Computed values

r²SCAN+U gives V$_{2}$Si$_{2}$O$_{7}$ (No. 2) a volume of 10.8 Å³ per atom.